{"compound": "Hg5Se3Te2", "space_group": "Imm2, orthorhombic", "system": "(100)-oriented surface, thickness t = 8.9 Å", "method": "DFT (PBEsol)", "remark": "doubtful: the cells may differ in a second way, such as a distortion that only some of them made, so their differences needn't come from the stated change", "IP [eV]": 5.1}
{"compound": "D022 NbAl3", "system": "Pt on the Nb site (PtNb), 1 out of 9", "method": "DFT (PBEsol)", "substitution energy [eV]": 0.5}
{"compound": "WReSe2S2", "system": "free-standing 2D crystal", "method": "DFT (LDA)", "remark": "doubtful", "vacuum work function [eV]": 4.4}
{"compound": "2H-YCuO2", "system": "Ti on the Y site (TiY), 1 out of 8", "method": "hybrid DFT (HSE06)", "calculated energy gap between occupied and unoccupied states [eV]": 2.674, "net spin magnetic moment per cell [μB]": 1, "maximum local spin moment [μB]": 0.883}
{"compound": "chalcopyrite CuInTe2", "system": "Rh on the Cu site (RhCu), 1 out of 8", "method": "hybrid DFT (HSE06)", "calculated energy gap between occupied and unoccupied states [eV]": 0.000}
{"compound": "Zr4C2SbAs", "space_group": "P-6m2", "system": "neutral O interstitial, 32-atom cell", "method": "DFT (PBEsol)", "electronic density of states near the Fermi level (within about 0.4 eV) [states/eV per atom]": 0.407}
{"compound": "CaPt2In7", "space_group": "Fmmm", "system": "Pb substituting for In (12-fold site), 1 in 21", "method": "DFT (r2SCAN)", "substitution energy [eV]": 0.2}
{"compound": "GaAl2As3", "space_group": "P3m1, trigonal", "system": "neutral vacancy on the As sublattice (VAs) (next to 1 Al and 3 Ga), 24-atom simulation cell", "method": "DFT (PBEsol)", "average outward displacement of the defect's nearest neighbors [angstrom]": -0.203, "maximum host-atom displacement Δr_max [angstrom]": 0.531}